Simulation summary

With rev-vdW-DF2, we obtain for Sc4CoZnAlGa in R3m a magnetic moment of 0.08 μB/atom.
Calculations on Cu2SnO2Te in Imm2 with HSE06 (remark: doubtful: it includes the strain energy of another functional's geometry) yield a formation energy of -0.35 eV/atom.